{"compound": "Mo2 S2 Se1 Te1", "space_group": "P3m1, #156", "system": "neutral Mo-on-Te antisite, 24-site supercell, all Δμ = 0 relative to the elemental phases", "method": "PBEsol", "remark": "doubtful: it includes the strain energy of another functional's geometry", "formation energy [eV]": 4.27}